Calculated properties

formula & space group & system & method & remark & result \\
\hline
In4Ga3N7 & Cm & Ti substituting for In (site 3 of 4), 1 in 12 & hybrid DFT (HSE06) & - & calculated largest energy gap near the Fermi level 0.940 eV; calculated gap between the highest occupied and lowest unoccupied levels 0.000 eV \\
TaNbMoP3 & Cm & (010) surface, 4.9 Å film & DFT (PBEsol) & - & electronic density of states near the Fermi level (within about 0.2 eV) 0.484 states/eV per atom \\
MgY3N & - & (10-10) film, about 8 Å thick ({211} on the underlying cubic axes) & SOGGA & - & electronic density of states near the Fermi level (within about 0.2 eV) 0.974 states/eV per atom \\
Y6RuGa2 & P-62m & - & SevenNet-l3i5 (machine-learned potential) & - & volume 26 Å3/atom \\
Sc2Pt3Sn & P-3m1 & (10-10) surface, 8.0 Å film & r²SCAN+SOC & - & work function φ 4.0 eV \\
Ti4Cr3N7 & I4mm & Pb substituting for Ti (Pb_{Ti}) (site 2 of 4), 25% Pb-doped & DFT (PBEsol) & not the ground state & mean distance between the dopant and its 6 nearest neighbours 2.564 Å; ΔV/V (per-atom volumes) 18.42 % \\
SrCu2B2O6 & I4/mcm & Ba substituting for Sr (Ba_{Sr}), 1 out of 4 & LDA+U & not the ground state & total spin moment per cell 7.999 Bohr magnetons; maximum local spin moment 0.656 Bohr magnetons \\
Nb5C4N & R-3m & neutral N-on-C antisite (site 2 of 2), 40-atom cell, from the pure elements & DFT (PBEsol) & - & formation enthalpy -1.2 eV \\
BaNi2Si(11-20) slab & P63/mmc & film thickness 10.0 Å & DFT (r2SCAN) & - & ⟨d_NN⟩ 2.503 Å; film thickness measured between the outermost atomic centers 9.359 Å; minimum distance between any two atoms 2.285 Å \\
SiC2N4 & Pn-3m & - & DFT (r2SCAN) & - & volume 21 Å3/atom \\
BeAg2SnS4 & I-4 & vanadium substituting for Sn, 1 out of 4 & MACE-MPA-0 (machine-learned potential) & - & substitutional energy -0.9 eV \\
Co2PtNi8 & C2/m & - & hybrid DFT (HSE06) & doubtful: the cells may be in different spin or electronic states, so their differences needn't come from the stated change & magnetic moment per atom 1.0 μ_B/atom \\
Ti8V3CrIr4 & Pm-3m & - & SOGGA11 & doubtful: it includes the strain energy of another functional's geometry & formation enthalpy -0.5 eV atom⁻¹ \\
Ca6ZrSe8 & Fm-3m & neutral Se vacancy defect (v_{Se}) (6-fold site), cell size N_atoms = 30 & DFT (r2SCAN) & - & total spin moment per cell 0.000 Bohr magnetons; maximum local spin moment 0.000 Bohr magnetons \\
V5Cu(010) slab & Cmmm & film thickness 6.0 Å & MACE-MPA-0 (machine-learned potential) & - & specific surface energy 2.6 J m-2 \\
sodium orthogermanate (Na4GeO4) & P-1 & S substituting for O (S_{O}) (site 2 of 4), 1 out of 16 & DFT (r2SCAN) & - & substitutional energy 2.2 eV \\
Cs2Ag2TiS4 & P42/mcm & Sb substituting for Ti (Sb_{Ti}), 1 out of 4 & BLYP & - & total spin moment per cell 0.993 Bohr magnetons; maximum local spin moment 0.127 Bohr magnetons \\
InCu3Au4Sn4(100) slab & C2/m & film thickness 19.9 Å & GAM & - & work function φ 4.2 eV \\
Sn3GeSi12 & Cm & neutral Sn vacancy defect (v_{Sn}) (next to 3 Si and 1 Sn), cell size N_atoms = 32 & DFT (r2SCAN) & - & average outward breathing displacement of the defect's nearest neighbours -0.603 Å; largest displacement of a host atom 1.965 Å \\
Ti10Sn7 & P-31m & Mo substituting for Ti (Mo_{Ti}) (14-fold site), 1 out of 20 & r²SCAN+SOC & - & electronic density of states near the Fermi level (within about 0.4 eV) 0.763 states/eV per atom \\
SnGe2N4 & Fd-3m & - & DFT (LDA) & - & calculated band-gap energy 1.5 eV \\
V3Cr2Ru(101) slab & P4/mmm & film thickness 5.5 Å & DFT (r2SCAN) & - & specific surface energy 3.5 J m-2 \\
La5Pd2Al & Fmmm & - & DFT (PBEsol) & - & electronic density of states near the Fermi level (within about 0.4 eV) 1.181 states/eV per atom \\
Ag2In2SSe3 & C2 & - & hybrid DFT (HSE06) & - & calculated largest energy gap near the Fermi level 1.111 eV; calculated gap between the highest occupied and lowest unoccupied levels 1.111 eV \\